r2SCAN+rVV10 run on a-SiOCN containing 11 at.% H (Si40O40N18C10H14 cell), reaction Si-O + HCl → Si-Cl + H-O of one molecule with one Si-O bond, at one 1.63 Å bond picked for a low transition state and for a low product, with the attacked Si bonded to 4 O, and the leaving O to 2 Si at an angle of 144° to the bond (remark: this method missed its lab check on reaction energies; the glass is a bond-switching model) finished: free energy of reaction (each gas at 1 bar, 25 °C) = 0.19 eV, free energy of reaction (each gas at 1 bar, 400 °C) = 0.76 eV, free energy of reaction (each gas at 1 bar, 900 °C) = 1.50 eV
r²SCAN run on amorphous Ga-Zn oxide (Ga:Zn = 1:1), O atom (bonded to 2 Ga and 1 Zn; 3.11 Å from the defect) at an O vacancy (charge 0; the missing O was bonded to 1 Ga and 2 Zn; nearest metals Ga at 1.5 Å, Zn at 1.8 Å, Zn at 2.1 Å, Ga at 2.8 Å and Ga at 3.3 Å) (remark: not checked against measurements; a learned potential made the glass; with the core hole its sign may differ) finished: initial-state O 1s binding-energy shift (relative to its element's mean in the defect-free film) = -0.35 eV, initial-state O 1s binding-energy shift (relative to the same atom without the defect) = -0.01 eV
rev-vdW-DF2 run on H2* → 2 H* on the (111) facet of Al3Sc, Al/Sc-terminated and precovered with 8.6 CH3 per nm², 1.16 nm² cell (remark: not checked against measurements) finished: reaction energy (each species adsorbed separately) = -0.53 eV
r²SCAN run on aluminium arsenide, La–vacancy pair moving on the Al sublattice, path: the lowest for long-range travel, charge -3 (remark: not checked against measurements) finished: migration barrier at a hydrostatic volume change of -1.5% = 2.426 eV, migration barrier at a hydrostatic volume change of +1.5% = 2.502 eV, migration barrier at -2% biaxial strain in the (001) plane in the most favourable orientation = 2.395 eV, migration barrier at +2% biaxial strain in the (001) plane in the most favourable orientation = 2.432 eV, migration barrier at -1% strain under uniaxial stress along [110] in the most favourable orientation = 2.441 eV, migration barrier at +1% strain under uniaxial stress along [110] in the most favourable orientation = 2.462 eV